[DFT (PBEsol)] In4GaPSb4 [R3m]: density of states within about 0.2 eV of the Fermi energy = 0.092 states/eV per atom
[DFT (PBEsol)] Cd4HgSSeTe3 [Cm, monoclinic]: bulk modulus = 46 GPa
[DFT (PBEsol)] In2Y6Ga3Si [I4mm]: bulk modulus = 67 GPa
[HSE06+D3] Sr2TeBr2 [R-3m, rhombohedral], +0.75% [0001] uniaxial strain: minimum optical phonon frequency ω_min at the Γ point (imaginary modes negative) = 52.77 1/cm
[DFT (PBEsol)] RbNaNb2O6 [Pm, monoclinic] (remark: doubtful: it relaxed to a cell whose proportions differ from the given one's by over 8%): formation energy per atom = -2.5 eV/atom
[DFT (r2SCAN)] MnCo2Pb3 [Cmmm, orthorhombic]: density of states within about 0.2 eV of the Fermi energy = 0.408 states/eV per atom, spin polarization near the Fermi level = 3.25 %, maximum atom-resolved spin moment = 3.953 μ_B
[hybrid DFT (HSE06)] LaTaNbCu2 [I-4m2, tetragonal]: density of states within about 0.2 eV of the Fermi energy = 0.934 states/eV per atom
[HSE06+D3(BJ)] PdPtS4Cl4 [P-1, triclinic]: mixing energy relative to PtS2Cl2 and PdS2Cl2 in the C2/m structure = 0.539 meV/atom
[PBEsol+DMFT] NiGaAl [F-43m, cubic], with the lattice vectors of CuGaAl: largest screened d-shell local moment in the paramagnetic phase = 0.033 μ_B, largest instantaneous d-shell magnetic moment = 0.953 μ_B, quasiparticle mass renormalisation = 1.088
[AM05] Mg2AgGaTe4 [I-42m], +4.5% uniaxial strain along [001]: strain-induced change in total energy = 5.844 meV/atom, uniaxial tensile stress (negative in compression) = 1.216 GPa
[hybrid DFT (HSE06)] AgIn2AsS2 [I-4m2, tetragonal], pressurized to 4 GPa (remark: without LO-TO splitting): highest Γ-point phonon frequency = 320 1/cm
[PET-OMat-S (machine-learned potential)] Mg2Rh3In [Cmmm, orthorhombic]: minimum optical phonon frequency ω_min at the Γ point (imaginary modes negative) = 74.07 1/cm
[PET-OMAD-S (machine-learned potential)] Ag2AlBSe4 [I-4, tetragonal]: G_Hill = 17.16 GPa, Hill-averaged Young's modulus = 47.55 GPa, c11 = 92.10 GPa, c12 = 61.85 GPa, c13 = 58.04 GPa, c33 = 82.64 GPa
[r2SCAN+rVV10] SrAl [I4/mmm, tetragonal]: density of states within about 0.2 eV of the Fermi energy = 0.643 states/eV per atom
[DFT (r2SCAN)] Y2SiTe [C2/m, monoclinic]: density of states within about 0.4 eV of the Fermi energy = 0.269 states/eV per atom
[hybrid DFT (HSE06)] GePb3C3Sn [Cm, monoclinic]: computed band gap = 0.0 eV